Mo(110) whose terrace holds 0.9 Br atoms per nm², etch step *MoBr2 + *Br → MoBr3(g) (the Mo is an adatom, and takes Br from the terrace), lateral cell area of 1.12 nm² / r²SCAN+rVV10 (remark: other bonds change too; the saddle may be that of another motion) / r(Mo-Br) at the TS, bond formed: 2.75 Å / Mo-Br distance at the transition state, a bond that the reaction breaks, shorter of two: 4.21 Å / Mo-Br distance at the transition state, a bond that the reaction breaks, longer of two: 5.27 Å / lower bound on the imaginary frequency of the transition state: 54 cm⁻¹